monoclinic Zr$_4$TaB$_2$ (#12) was studied in r²SCAN, where its total magnetic moment per atom equals 0.00 μB/atom.